Q: What does DFT (r2SCAN) give for La2AlSi (Pmc21)?
A: The dimensionless electron–phonon coupling λel-ph is 0.496 and the electronic MFP λe (T = 300 K) is 2.300 nm.

Q: What does DFT-PBEsol give for tetragonal AuCuI2 (P-4m2)?
A: The ΔH_mix relative to CuI (F-43m) and AuI (F-43m) is 7.241 meV per atom.

Task: estimate the DFT-PBEsol result for Ca3Mg2Cu2As4 (P-3m1) (remark: doubtful: the gap is so narrow that the bands may be inverted).
Answer: hole effective mass (harmonic mean over directions) 0.121 m_e

Q: What does DFT (r2SCAN) give for Ti2V3CN4 (P-6m2) (on the lattice of Ti2Nb3CN4)?
A: The density of states within about 0.2 eV of the Fermi energy is 0.504 states/eV per atom, the near-EF spin polarization is 34.72 % and the maximum local spin moment is 0.462 Bohr magnetons.

Task: estimate the BEEF-vdW result for hexagonal N (P63/mmc).
Answer: frequency of the lowest Γ-point optical mode (negative values denote imaginary frequencies) -49.89 cm^-1

Task: estimate the r2SCAN+rVV10 result for ZrIr2SSe5 (Cm) (at 4.5 GPa).
Answer: V/N 20 A^3/atom

Task: estimate the DFT (r2SCAN) result for tetragonal CdMg2Zr2 (I4/mmm).
Answer: calculated density 5.212 g/cm³, mean nearest-neighbor separation 3.104 angstrom, a-axis length 3.179 angstrom, c-axis length 21.66 angstrom and mean Cd-site bond distance (CN = 12) 3.123 angstrom

Q: What does SOGGA give for tetragonal F5PdRb2 (P4/mmm) (at 5 GPa)?
A: The V/N is 16 A^3/atom.

Q: What does DFT (r2SCAN) give for tetragonal EuGe2 (I4/mmm)?
A: The net magnetization is 2.3 μ_B/atom.

Task: estimate the DFT-PBEsol result for NaLiSeO4 (I-4) (remark: without LO-TO splitting).
Answer: highest phonon wavenumber at q = 0 (without LO–TO splitting) 838 cm^-1

Q: What does DFT-PBEsol give for triclinic As3B4GaPSb (P1) (-0.8% [100] uniaxial strain)?
A: The ε(0) is 12.

Task: estimate the DFT (r2SCAN) result for orthorhombic CuGe2Te3 (Imm2).
Answer: density of states within about 0.2 eV of the Fermi energy 0.328 states/eV per atom

Task: estimate the vdW-DF2 result for tetragonal AuH4NS4W (I-4) (remark: without LO-TO splitting).
Answer: highest phonon wavenumber at q = 0 (without LO–TO splitting) 3194 cm^-1

Task: estimate the PET-OMat-S (machine-learned potential) result for cubic Au2GaZr (Fm-3m).
Answer: B0 125 GPa

Task: estimate the DFT (r2SCAN) result for trigonal Cu3Ir4Sn2 (P-3m1).
Answer: calculated density 15.06 g/cm³, mean nearest-neighbor separation 2.622 angstrom, a-axis length 4.326 angstrom, c-axis length 8.142 angstrom and mean Sn-site bond distance (CN = 8) 2.660 angstrom

Q: What does LAK give for cubic Ag2Br6Ru (Fm-3m) (remark: not the ground state)?
A: The net magnetization is 0.2 μ_B/atom.

Q: What does HISS give for monoclinic ClI5Ir2P3Rh (Cm) (remark: doubtful: it includes the strain energy of another functional's geometry)?
A: The ΔH_mix relative to Rh3P3I5Cl (P31m) and Ir3P3I5Cl (P31m) is -2.148 meV per atom.

Q: What does DFT (r2SCAN) give for BaRh2GaAs (I4mm)?
A: The density of states within about 0.2 eV of the Fermi energy is 0.265 states/eV per atom.

Q: What does DFT-PBEsol give for orthorhombic ordered Mo0.375W0.625 (Pmm2)?
A: The ρ(300 K) is 17 micro-ohm cm.

Task: estimate the PBEsol+DMFT result for orthorhombic F5KNaORbTi (Imm2).
Answer: maximum PM-phase persistent d-shell moment 0.000 Bohr magnetons and max. instantaneous d moment 1.107 Bohr magnetons

Task: estimate the DFT (r2SCAN) result for orthorhombic Ag2GaZn (Cmmm) (remark: without LO-TO splitting).
Answer: highest phonon wavenumber at q = 0 (without LO–TO splitting) 177 cm^-1

Task: estimate the DFT-PBEsol result for hexagonal Ir3Mo (P63/mmc) ((0001) biaxial strain, ε = +0.75%) (remark: without LO-TO splitting).
Answer: highest phonon wavenumber at q = 0 (without LO–TO splitting) 224 cm^-1

When Al2O3 (hR10, R-3c) at ambient pressure is measured, the band gap is 8.7 eV (ceramic, >99% purity).
Q: What does DD-r2SCANH give for θ-Al2O3 (C2/m) (at 6 GPa)?
A: The theoretical lowest direct band-gap energy E_dir is 9.083 eV.

Q: What does hybrid DFT (HSE06) give for rhombohedral AgF6K (R-3m) (at 1.5 GPa)?
A: The theoretical VBM–CBM gap is 3.3 eV.

Q: What does DFT (r2SCAN) give for monoclinic CuGaO4Sn2 (C2/m)?
A: The ε(0) is 20.

Q: What does DFT-PBEsol give for orthorhombic CaCsI3 (Cmcm)?
A: The B0 is 15 GPa.

Q: What does HSEsol+SOC give for tetragonal AuLaY4 (P4/mmm)?
A: The V/N is 30 A^3/atom.

Q: What does hybrid DFT (HSE06) give for Ca4P2ClI (R-3m)?
A: The formation energy is -1.7 eV atom⁻¹.

Q: What does PET-MAD-S 1.6 (machine-learned potential) give for rhombohedral ordered Cd0.25Zn0.75Se0.75Te0.25 (R3m)?
A: The formation energy is -0.8 eV atom⁻¹.

Task: estimate the DFT (r2SCAN) result for monoclinic ordered AlSb0.25As0.75 (P21).
Answer: frequency of the lowest Γ-point optical mode (negative values denote imaginary frequencies) 81.67 cm^-1

Task: estimate the DFT-PBEsol result for orthorhombic NiPtRu2 (Pmm2).
Answer: formation energy 0.0 eV atom⁻¹

Q: What does DD-r2SCANH give for monoclinic F4O2OsRb2 (C2/m)?
A: The theoretical VBM–CBM gap is 5.8 eV.